Calculated properties

| Compound | System | Method | Remark | Infrared intensity (per cell, field normal to the surface) [km/mol] |
|---|---|---|---|---|
| (101)-oriented alpha-cristobalite SiO2 with 4.9 surface NH2 sites per nm² | band of the symmetric N-H stretch of weakly hydrogen-bonded NH2 bonded to Hf and Si (one mode per cell) at the reacting site after the step N-H* + HfCl4 → N-HfCl3* + HCl, 1.6 nm² cell | r2SCAN+rVV10 | not checked against measurements; one of several forms of this termination; the product may have lower forms | 1.1 |